## Ce2PS (I41/amd)
DFT (r2SCAN) results
optical dielectric constant (real part, 633 nm): 4.1
absorptive part ε2 of the complex permittivity for 633 nm light: 4.7

## Zr4BiSbAs2 (P-6m2)
DFT (r2SCAN) results
density of states at the Fermi energy including spin-orbit interaction: 0.27 per eV per atom

## Zr2Ni2GaSb (I-42d)
DFT (r2SCAN) results
in-plane (ab) hole effective mass: 1.3 m0
c-axis hole mass mh,c: 1.8 m0

## FeAsP (P21/c)
DFT (r2SCAN) results
pressure coefficient of the band gap dE_g/dP: 2.8 meV/GPa
calculated hydrostatic deformation potential of the gap (dE_g/dlnV): -0.47 eV
calculated hydrostatic deformation potential of the lowest direct gap (dE/d ln V): -1.43 eV
bulk modulus: 165 GPa